r²SCAN run on 4H-silicon carbide, fluorine interstitial defect next to a sulfur atom occupying a carbon lattice site (F_{i}–S_{C}), minimum-energy configuration at every charge state (remark: not checked against measurements) finished: lowest principal value of the elastic dipole tensor for q = -1, E_F = E_VBM (positive = expansive) = 23.9 eV, P_2 (principal elastic dipole components ordered P_1 ≤ P_2 ≤ P_3, positive = expansive), q = -1, E_F = E_VBM = 26.6 eV, maximum eigenvalue of the elastic dipole tensor P_ij for q = -1 and E_F = E_VBM (positive = expansive) = 28.7 eV
HSE run on monoclinic zirconia in P21/c, yttrium atom occupying a zirconium lattice site next to a carbon atom occupying an oxygen lattice site (Y_{Zr}–C_{O}), minimum-energy configuration at every charge state (remark: the supercell may bias an open shell's anisotropy; not checked against measurements) finished: lowest principal value of the elastic dipole tensor for q = +2, E_F = E_VBM (positive = expansive) = 0.1 eV, P_2 (principal elastic dipole components ordered P_1 ≤ P_2 ≤ P_3, positive = expansive), q = +2, E_F = E_VBM = 10.3 eV, maximum eigenvalue of the elastic dipole tensor P_ij for q = +2 and E_F = E_VBM (positive = expansive) = 12.2 eV
HSE run on rhombohedral perovskite lanthanum aluminate, oxygen vacancy defect next to a calcium atom occupying a lanthanum lattice site (Vac_{O}–Ca_{La}), minimum-energy configuration at every charge state (remark: rough, as the host's stress is far from linear; not checked against measurements) finished: lowest principal value of the elastic dipole tensor for q = +1, E_F = E_VBM (positive = expansive) = -5.4 eV, P_2 (principal elastic dipole components ordered P_1 ≤ P_2 ≤ P_3, positive = expansive), q = +1, E_F = E_VBM = -2.4 eV, maximum eigenvalue of the elastic dipole tensor P_ij for q = +1 and E_F = E_VBM (positive = expansive) = -1.4 eV
GGA-PBEsol run on α-quartz germanium dioxide, magnesium interstitial defect (Mg_{i}), at the global minimum of its migration energy profile (remark: a rival form or path lies close; not checked against measurements) finished: lowest principal value of the elastic dipole tensor for q = +2, E_F = E_VBM (positive = expansive) = -1.4 eV, P_2 (principal elastic dipole components ordered P_1 ≤ P_2 ≤ P_3, positive = expansive), q = +2, E_F = E_VBM = 2.6 eV, maximum eigenvalue of the elastic dipole tensor P_ij for q = +2 and E_F = E_VBM (positive = expansive) = 3.3 eV
DD-r2SCAN run on monoclinic hafnium oxide, strontium atom occupying a hafnium lattice site next to a carbon atom occupying an oxygen lattice site (Sr_{Hf}–C_{O}), minimum-energy configuration at every charge state (remark: the supercell may bias an open shell's anisotropy; not checked against measurements) finished: lowest principal value of the elastic dipole tensor for q = -1, E_F = E_VBM (positive = expansive) = 13.4 eV, P_2 (principal elastic dipole components ordered P_1 ≤ P_2 ≤ P_3, positive = expansive), q = -1, E_F = E_VBM = 24.8 eV, maximum eigenvalue of the elastic dipole tensor P_ij for q = -1 and E_F = E_VBM (positive = expansive) = 33.4 eV
GGA-PBEsol run on rutile SnO2 in P42/mnm, interstitial Au, in the lowest form on its migration path (remark: not checked against measurements) finished: lowest principal value of the elastic dipole tensor for q = +1, E_F = E_VBM (positive = expansive) = 11.6 eV, P_2 (principal elastic dipole components ordered P_1 ≤ P_2 ≤ P_3, positive = expansive), q = +1, E_F = E_VBM = 17.4 eV, maximum eigenvalue of the elastic dipole tensor P_ij for q = +1 and E_F = E_VBM (positive = expansive) = 30.1 eV
DD-r2SCAN run on gallium nitride, hydrogen interstitial defect next to a sulfur atom occupying a nitrogen lattice site (H_{i}–S_{N}), minimum-energy configuration at every charge state (remark: not checked against measurements) finished: lowest eigenvalue of the elastic dipole tensor in charge state 0 (positive for lattice expansion) = 19.7 eV, intermediate eigenvalue of the elastic dipole tensor in charge state 0 (positive for lattice expansion) = 20.2 eV, P_1 in the 0 charge state (elastic dipole principal values ordered P_1 ≥ P_2 ≥ P_3, positive for dilatation of the crystal) = 22.8 eV
DD-r2SCAN run on alpha-Al2O3 in R-3c, Hf on Al's site next to a vacancy of Al, in its lowest form at each charge (remark: not checked against measurements) finished: lowest principal value of the elastic dipole tensor for q = -2, E_F = E_VBM (positive = expansive) = 19.5 eV, P_2 (principal elastic dipole components ordered P_1 ≤ P_2 ≤ P_3, positive = expansive), q = -2, E_F = E_VBM = 21.2 eV, maximum eigenvalue of the elastic dipole tensor P_ij for q = -2 and E_F = E_VBM (positive = expansive) = 30.9 eV
r²SCAN run on Si2N2O in Cmc21, F on O's site next to N on O's site, in its lowest form at each charge (remark: not checked against measurements) finished: lowest eigenvalue of the elastic dipole tensor in charge state 0 (positive for lattice expansion) = 1.3 eV, intermediate eigenvalue of the elastic dipole tensor in charge state 0 (positive for lattice expansion) = 3.1 eV, P_1 in the 0 charge state (elastic dipole principal values ordered P_1 ≥ P_2 ≥ P_3, positive for dilatation of the crystal) = 5.2 eV
DD-r2SCAN run on wurtzite ZnO in P63mc, Rh on Zn's site, in its lowest form at each charge (remark: not checked against measurements) finished: lowest eigenvalue of the elastic dipole tensor in charge state 0 (positive for lattice expansion) = 5.5 eV, intermediate eigenvalue of the elastic dipole tensor in charge state 0 (positive for lattice expansion) = 5.9 eV, P_1 in the 0 charge state (elastic dipole principal values ordered P_1 ≥ P_2 ≥ P_3, positive for dilatation of the crystal) = 5.9 eV
r²SCAN run on cubic diamond (carbon), substitutional nitrogen next to substitutional beryllium (N_{C}–Be_{C}), minimum-energy configuration at every charge state finished: lowest principal value of the elastic dipole tensor for q = -1, E_F = E_VBM (positive = expansive) = 7.7 eV, P_2 (principal elastic dipole components ordered P_1 ≤ P_2 ≤ P_3, positive = expansive), q = -1, E_F = E_VBM = 9.2 eV, maximum eigenvalue of the elastic dipole tensor P_ij for q = -1 and E_F = E_VBM (positive = expansive) = 9.2 eV
HSEsol run on alpha-quartz SiO2 in P3221, Al on Si's site next to Al on Si's site, in its lowest form at each charge (remark: not checked against measurements) finished: lowest eigenvalue of the elastic dipole tensor in charge state 0 (positive for lattice expansion) = -7.6 eV, intermediate eigenvalue of the elastic dipole tensor in charge state 0 (positive for lattice expansion) = 8.8 eV, P_1 in the 0 charge state (elastic dipole principal values ordered P_1 ≥ P_2 ≥ P_3, positive for dilatation of the crystal) = 12.2 eV
r²SCAN run on silicon, manganese interstitial defect next to substitutional gold (Mn_{i}–Au_{Si}), minimum-energy configuration at every charge state finished: lowest principal value of the elastic dipole tensor for q = -1, E_F = E_VBM (positive = expansive) = 5.8 eV, P_2 (principal elastic dipole components ordered P_1 ≤ P_2 ≤ P_3, positive = expansive), q = -1, E_F = E_VBM = 5.8 eV, maximum eigenvalue of the elastic dipole tensor P_ij for q = -1 and E_F = E_VBM (positive = expansive) = 7.3 eV
r²SCAN run on α-beryllium oxide, fluorine atom occupying an oxygen lattice site next to a fluorine atom occupying an oxygen lattice site (F_{O}–F_{O}), minimum-energy configuration at every charge state (remark: the pair may not be bound; not checked against measurements) finished: lowest principal value of the elastic dipole tensor for q = +2, E_F = E_VBM (positive = expansive) = 2.9 eV, P_2 (principal elastic dipole components ordered P_1 ≤ P_2 ≤ P_3, positive = expansive), q = +2, E_F = E_VBM = 3.3 eV, maximum eigenvalue of the elastic dipole tensor P_ij for q = +2 and E_F = E_VBM (positive = expansive) = 16.0 eV
DD-r2SCAN run on aluminum nitride, silicon atom occupying an aluminum lattice site next to a hafnium atom occupying an aluminum lattice site (Si_{Al}–Hf_{Al}), minimum-energy configuration at every charge state (remark: not checked against measurements) finished: lowest eigenvalue of the elastic dipole tensor in charge state 0 (positive for lattice expansion) = 7.8 eV, intermediate eigenvalue of the elastic dipole tensor in charge state 0 (positive for lattice expansion) = 10.6 eV, P_1 in the 0 charge state (elastic dipole principal values ordered P_1 ≥ P_2 ≥ P_3, positive for dilatation of the crystal) = 13.8 eV
DD-r2SCAN run on CuAu-I ordered InGaAs2 in P-4m2, Pt on Ga's site, an ordered alloy, in its lowest form at each charge (remark: the spin is unsure; not checked against measurements) finished: lowest principal value of the elastic dipole tensor for q = +1, E_F = E_VBM (positive = expansive) = -5.9 eV, P_2 (principal elastic dipole components ordered P_1 ≤ P_2 ≤ P_3, positive = expansive), q = +1, E_F = E_VBM = -4.5 eV, maximum eigenvalue of the elastic dipole tensor P_ij for q = +1 and E_F = E_VBM (positive = expansive) = 8.0 eV
r²SCAN run on gallium arsenide, gallium vacancy defect next to a tin atom occupying a gallium lattice site (Vac_{Ga}–Sn_{Ga}), minimum-energy configuration at every charge state finished: lowest principal value of the elastic dipole tensor for q = -1, E_F = E_VBM (positive = expansive) = -6.1 eV, P_2 (principal elastic dipole components ordered P_1 ≤ P_2 ≤ P_3, positive = expansive), q = -1, E_F = E_VBM = -0.4 eV, maximum eigenvalue of the elastic dipole tensor P_ij for q = -1 and E_F = E_VBM (positive = expansive) = 0.2 eV
HSE run on zirconium silicate in I41/amd, yttrium atom occupying a zirconium lattice site next to a nitrogen atom occupying an oxygen lattice site (Y_{Zr}–N_{O}), minimum-energy configuration at every charge state (remark: the pair may not be bound; the supercell may bias an open shell's anisotropy; not checked against measurements) finished: lowest principal value of the elastic dipole tensor for q = -1, E_F = E_VBM (positive = expansive) = 13.2 eV, P_2 (principal elastic dipole components ordered P_1 ≤ P_2 ≤ P_3, positive = expansive), q = -1, E_F = E_VBM = 15.8 eV, maximum eigenvalue of the elastic dipole tensor P_ij for q = -1 and E_F = E_VBM (positive = expansive) = 18.6 eV
DD-r2SCAN run on ordered Hf0.5Zr0.5O2 in Pc, titanium atom occupying a hafnium lattice site next to a gallium atom occupying a hafnium lattice site (Ti_{Hf}–Ga_{Hf}), chemically ordered alloy, most stable configuration at every charge state (remark: the pair may not be bound; the supercell may bias an open shell's anisotropy; not checked against measurements) finished: lowest principal value of the elastic dipole tensor for q = -2, E_F = E_VBM (positive = expansive) = -3.5 eV, P_2 (principal elastic dipole components ordered P_1 ≤ P_2 ≤ P_3, positive = expansive), q = -2, E_F = E_VBM = -0.1 eV, maximum eigenvalue of the elastic dipole tensor P_ij for q = -2 and E_F = E_VBM (positive = expansive) = 4.4 eV
HSE run on magnesium oxide, nickel interstitial defect (Ni_{i}), at the global minimum of its migration energy profile (remark: a rival form or path lies close; the supercell may bias an open shell's anisotropy; not checked against measurements) finished: lowest principal value of the elastic dipole tensor for q = +2, E_F = E_VBM (positive = expansive) = 22.4 eV, P_2 (principal elastic dipole components ordered P_1 ≤ P_2 ≤ P_3, positive = expansive), q = +2, E_F = E_VBM = 22.6 eV, maximum eigenvalue of the elastic dipole tensor P_ij for q = +2 and E_F = E_VBM (positive = expansive) = 28.6 eV
r²SCAN run on cubic yttrium oxide in Ia-3, silicon atom occupying an yttrium lattice site next to a germanium atom occupying an yttrium lattice site (Si_{Y}–Ge_{Y}), minimum-energy configuration at every charge state (remark: not checked against measurements) finished: lowest principal value of the elastic dipole tensor for q = +2, E_F = E_VBM (positive = expansive) = -28.1 eV, P_2 (principal elastic dipole components ordered P_1 ≤ P_2 ≤ P_3, positive = expansive), q = +2, E_F = E_VBM = -22.7 eV, maximum eigenvalue of the elastic dipole tensor P_ij for q = +2 and E_F = E_VBM (positive = expansive) = -13.8 eV
HSE run on β-gallium oxide in C2/m, oxygen self-interstitial next to a hafnium atom occupying a gallium lattice site (O_{i}–Hf_{Ga}), minimum-energy configuration at every charge state (remark: not checked against measurements) finished: lowest principal value of the elastic dipole tensor for q = +1, E_F = E_VBM (positive = expansive) = 13.8 eV, P_2 (principal elastic dipole components ordered P_1 ≤ P_2 ≤ P_3, positive = expansive), q = +1, E_F = E_VBM = 17.4 eV, maximum eigenvalue of the elastic dipole tensor P_ij for q = +1 and E_F = E_VBM (positive = expansive) = 20.1 eV
HSE run on beta-silicon nitride in P63/m, phosphorus atom occupying a silicon lattice site next to a magnesium atom occupying a silicon lattice site (P_{Si}–Mg_{Si}), minimum-energy configuration at every charge state (remark: not checked against measurements) finished: lowest principal value of the elastic dipole tensor for q = -1, E_F = E_VBM (positive = expansive) = 6.4 eV, P_2 (principal elastic dipole components ordered P_1 ≤ P_2 ≤ P_3, positive = expansive), q = -1, E_F = E_VBM = 10.1 eV, maximum eigenvalue of the elastic dipole tensor P_ij for q = -1 and E_F = E_VBM (positive = expansive) = 14.1 eV
r²SCAN run on zinc blende ZnS, scandium atom occupying a zinc lattice site (Sc_{Zn}), minimum-energy configuration at every charge state (remark: not checked against measurements) finished: lowest eigenvalue of the elastic dipole tensor in charge state 0 (positive for lattice expansion) = 5.3 eV, intermediate eigenvalue of the elastic dipole tensor in charge state 0 (positive for lattice expansion) = 5.3 eV, P_1 in the 0 charge state (elastic dipole principal values ordered P_1 ≥ P_2 ≥ P_3, positive for dilatation of the crystal) = 6.8 eV
r²SCAN run on hafnon (hafnium silicate), palladium interstitial defect (Pd_{i}), at the global minimum of its migration energy profile (remark: not checked against measurements) finished: lowest principal value of the elastic dipole tensor for q = +2, E_F = E_VBM (positive = expansive) = 8.9 eV, P_2 (principal elastic dipole components ordered P_1 ≤ P_2 ≤ P_3, positive = expansive), q = +2, E_F = E_VBM = 17.2 eV, maximum eigenvalue of the elastic dipole tensor P_ij for q = +2 and E_F = E_VBM (positive = expansive) = 22.4 eV